Calculated properties

compound  symmetry  system  theory  remark  result  lab value
LaSe2  P21/c  -  r²SCAN+rVV10  -  cell volume per atom 26.0 Å3/atom  -
NaCa(BF4)(SO4)  I-4m2  -  r²SCAN+rVV10  -  bulk elastic modulus 60 GPa  -
Cs3BC7  R-3m  -  r²SCAN+rVV10  -  cell volume per atom 31.1 Å3/atom  -
HfOSe  P213  -  DFT-HSE06  -  calculated Eg (direct) 4.16 eV; calculated SOC-corrected band gap 3.19 eV  -
CeFeO3  Pnma  -  r²SCAN+U  -  site magnetic moment (max.) 3.57 μB; μ0M 0.00 T; energetic preference for ferromagnetism over the lowest-lying alternative ordering -50 meV per magnetic atom  -
Ti2Mo3N6  P63/mcm  (11-23) surface  DFT-r2SCAN  -  γ_surf 1.77 J/m^2  -
SbB7O12  P1  -  DFT-r2SCAN  -  formation energy -2.38 eV/atom  -
Bi4MgO8  P-1  -  DFT-r2SCAN  -  total magnetic moment per atom 0.00 μB per atom  -
BaSiO3  P212121  -  DFT-HSE06  -  calculated Eg (direct) 6.48 eV; calculated SOC-corrected band gap 6.34 eV; density ρ 4.38 g cm⁻³; formation energy ΔEcp relative to the most competing phases 23 meV per atom  density 4.399 g/cm³ (orthorhombic, 298 K)
BaHgSe2  Pca21  (010)-oriented surface  DFT-r2SCAN  -  γ_surf 0.31 J/m^2  -
C6H8O2N2S  P-1  -  r²SCAN+rVV10  -  total magnetic moment per atom 0.00 μB per atom  -
ZnTcO3F3  R3  -  DFT-HSE06  -  calculated energy gap 3.90 eV  -
ZnSiSe  Pmn21  -  DFT-r2SCAN  -  bulk elastic modulus 71 GPa  -
Cu3Sb  Cmcm  -  DFT-r2SCAN  -  formation energy 0.04 eV/atom  Cu3Sb (phase not stated): formation enthalpy -2.5 kcal/mol (298 K)
Sr5RuO8  Pbam  -  PBEsol, with faces that a learned potential relaxed and DFT didn't  -  formation energy of a 5 nm nanoparticle from MLIP-relaxed slabs (no DFT relaxation) -2.236 eV/atom  -
Mg2Cr8Pd9Pt4Cd  P4/mmm  (001)-oriented surface  RPBE  -  adsorption energy of atomic oxygen at the GGA-RPBE level 0.10 eV; E_ads of CO (RPBE) -1.07 eV; O adsorption energy minus CO adsorption energy (RPBE) 1.16 eV  -
PdPt2Cu  Cmmm  (201)-oriented surface  DFT-r2SCAN  -  γ_surf 1.61 J/m^2  -
Y2RuIr  Fm-3m  -  DFT-r2SCAN  -  formation energy -0.61 eV/atom  -
corundum-type Mg4Ta2O9  P-3c1  -  G₀W₀@r²SCAN  -  calculated G0W0 band gap 6.94 eV  -
Ni2As2O7  P-3  -  r²SCAN+rVV10  -  density ρ 5.48 g cm⁻³; formation energy ΔEcp relative to the most competing phases 158 meV per atom; cohesive energy Ec 4.48 eV/atom  -
PbO  C2/c  -  DFT-HSE06  -  total magnetic moment per atom 0.00 μB per atom  -
AgAuSe  P21/m  -  DFT-r2SCAN  -  bulk elastic modulus 44 GPa  -
ScGe2  Cmcm  -  r²SCAN+rVV10  -  bulk elastic modulus 89 GPa  -
Re2FeNi12Ir8B6  Fm-3m  (111)-oriented surface  PET-MAD, on structures that it relaxed and DFT didn't  on the Ir side of (111), next to Fe and Ni  E_ads(dissociated H2O, adjacent fragments, MLIP//MLIP) -1.56 eV  -